Cs2Rb2Na4SeS3 in I4mm by BLYP (remark: doubtful: it includes the strain energy of another functional's geometry) → energy of mixing from CsRbNa2S2 and CsRbNa2Se2 in the P4mm structure 1.412 meV/atom